gaseous SiCl2(OSiH3)⁺ (singlet, cation of: dichloro(siloxo)silicon) was studied in ωB97X-D3(BJ), where its Hirshfeld charge on the central Si atom equals 0.71 e, its Hirshfeld charge on each Cl atom equals 0.10 e and its Hirshfeld charge on the siloxo ligand equals 0.08 e.
gaseous SiCl2(OSiMe3) (name: dichloro(trimethylsiloxo)silicon) was studied in ωB97X-D3(BJ), where its Hirshfeld charge on the central Si atom equals 0.36 e, its Hirshfeld charge on each Cl atom equals -0.12 e, its Hirshfeld charge on the trimethylsiloxo ligand equals -0.12 e, its Hirshfeld spin population on the central Si atom equals 0.69, its Hirshfeld spin population on each Cl atom equals 0.12 and its Hirshfeld spin population on the trimethylsiloxo ligand equals 0.07.
gaseous Si(SiH3)F3 (name: trifluoro(silyl)silane) was studied in ωB97X-D3(BJ), where its Hirshfeld charge on the central Si atom equals 0.49 e, its Hirshfeld charge on the silyl ligand equals 0.07 e and its Hirshfeld charge on each F atom equals -0.19 e.
gaseous SiMe2(NHSiMe3)⁻ (singlet, anion of: dimethyl(trimethylsilylamido)silicon) was studied in ωB97X-D3(BJ), where its Hirshfeld charge on the central Si atom equals -0.06 e, its Hirshfeld charge on each methyl ligand equals -0.27 e and its Hirshfeld charge on the trimethylsilylamido ligand equals -0.41 e.
gaseous Si2Cl6⁻ (doublet, anion of: hexachlorodisilane (HCDS)) was studied in ωB97X-D3(BJ), where its Hirshfeld charge on the central Si atom equals 0.13 e, its Hirshfeld charge on the trichlorosilyl ligand equals -0.50 e, its least positive Hirshfeld charge on one lone Cl on the central Si equals -0.25 e, its most positive Hirshfeld charge on one lone Cl on the central Si equals -0.19 e, its Hirshfeld spin population on the central Si atom equals 0.33 and its Hirshfeld spin population on the trichlorosilyl ligand equals 0.50.